With r²SCAN, we obtain for NbPd4In (space group No. 12) a stiffness matrix element C46 of -18.2 GPa. Calculations on C12H11NO2S (space group P-1) with r2SCAN+rVV10 yield a stiffness matrix element C24 of -1.6 GPa, a stiffness matrix element C25 of 2.3 GPa, a stiffness matrix element C26 of 2.5 GPa, a stiffness matrix element C34 of 1.2 GPa, a stiffness matrix element C35 of 10.3 GPa and a stiffness matrix element C36 of -1.0 GPa. With r²SCAN, we obtain for Sr2RhIrZn6 (space group No. 166) a stiffness matrix element C11 of 100 GPa, a stiffness matrix element C12 of 46.9 GPa, a stiffness matrix element C13 of 61.6 GPa, a stiffness matrix element C33 of 79.7 GPa, a stiffness matrix element C44 of 44.9 GPa and a stiffness matrix element C14 of -31.1 GPa. With r2SCAN+rVV10, we obtain for CuCdCl4·4H2O (space group No. 2) a stiffness matrix element C44 of 13.4 GPa, a stiffness matrix element C55 of 14.0 GPa, a stiffness matrix element C66 of 12.4 GPa, a stiffness matrix element C14 of 3.4 GPa, a stiffness matrix element C15 of -3.2 GPa and a stiffness matrix element C16 of -0.2 GPa.